We ran DFT (r2SCAN) on Li on Si's site in zinc-blende GeSi (F-43m) and found that its distance from the Li atom to its nearest neighbour, Ge (charge 0) is 2.43 Å, its displacement of the Li atom from the lattice site (charge 0) is 0.40 Å, its distance from the Li atom to its nearest neighbour, Ge (charge -2) is 2.32 Å and its displacement of the Li atom from the lattice site (charge -2) is 0.26 Å.